formula & symmetry & system & method & result \\
\hline
olivine-type Ca$_{2}$GeS$_{4}$ & - & - & r²SCAN+rVV10 & electrons' distance to the next band at their edge 0.11 eV; holes' least distance to the next band, among the states near their edge 0.00 eV; hole mass in the lightest direction 1.01 mₑ; hole mass in the heaviest direction 4.59 mₑ; distance from the holes' edge to the other spin's 0.00 eV; holes' distance to the next band at their edge 0.01 eV \\
Ti3MnCo4Sn3Sb & P-43m & - & r2SCAN & volume 17.0 Å³ per atom \\
YNiH6 & R-3m & - & r2SCAN & net moment 0.00 μB per atom \\
Sc3NaS4 & Cmmm & - & r²SCAN+rVV10 & volume 18.2 Å³ per atom \\
trigonal RbNa$_{2}$Sc(PO$_{4}$)$_{2}$ & P$\bar{3}$m1 & - & G₀W₀@r²SCAN (with r²SCAN's spin-orbit coupling added) & calculated least direct gap by G0W0 with spin-orbit coupling 8.16 eV; calculated excess of the least direct gap over the band gap by G0W0 with spin-orbit coupling 0.19 eV \\
GaAlO3 & P63/mmc & temperature: 300, mass of: Ga, mass: 102.9 & Boltzmann equation in PET-MAD, on a structure that the potential relaxed and DFT didn't, with Ga's mass set to 102.9 & mean lattice thermal conductivity at 300 K by the Boltzmann equation in a learned potential, with one element's mass changed 12.78 W/(m K); lattice thermal conductivity in its best direction at 300 K by the Boltzmann equation in a learned potential, with one element's mass changed 13.56 W/(m K); lattice thermal conductivity in its worst direction at 300 K by the Boltzmann equation in a learned potential, with one element's mass changed 11.23 W/(m K); ratio of the best direction's lattice thermal conductivity to the worst's at 300 K by the Boltzmann equation in a learned potential, with one element's mass changed 1.21; mean lattice thermal conductivity with one isotope of each element at 300 K by the Boltzmann equation in a learned potential, with one element's mass changed 12.91 W/(m K); mean width of the phonons, as a share of their frequency, at 300 K by the Boltzmann equation in a learned potential, with one element's mass changed 2.13 % \\
rhombohedral HfV(BO$_{3}$)$_{2}$ & R$\bar{3}$ & - & r²SCAN+U & calculated band gap 2.32 eV \\
Ag2ZnSnTe4 & I-4 & temperature: 600, bands: hse06, carriers: holes, doping: 19 & perturbation theory (r²SCAN) & electronic permittivity, as AMSET was given it 11.2 \\
cubic Ba$_{2}$BiGaO$_{6}$ & Fm$\bar{3}$m & - & r2SCAN & bulk modulus 137 GPa \\
monoclinic Cu$_{3}$AgP$_{8}$ & P2$_{1}$ & temperature: 300 & Boltzmann equation in PET-MAD, on a structure that the potential relaxed and DFT didn't & mean lattice thermal conductivity at 300 K by the Boltzmann equation in a learned potential 0.79 W/(m K); lattice thermal conductivity in its best direction at 300 K by the Boltzmann equation in a learned potential 1.00 W/(m K); lattice thermal conductivity in its worst direction at 300 K by the Boltzmann equation in a learned potential 0.46 W/(m K); ratio of the best direction's lattice thermal conductivity to the worst's at 300 K by the Boltzmann equation in a learned potential 2.15; mean lattice thermal conductivity with one isotope of each element at 300 K by the Boltzmann equation in a learned potential 0.79 W/(m K); mean width of the phonons, as a share of their frequency, at 300 K by the Boltzmann equation in a learned potential 3.90 % \\
cubic Cs$_{2}$Ge$_{2}$O$_{3}$ & I2$_{1}$3 & - & r²SCAN+rVV10 & shear modulus 19 GPa; Young's modulus 49 GPa \\
Li2Te & P4/nmm & - & HSE06 & calculated band gap 2.67 eV \\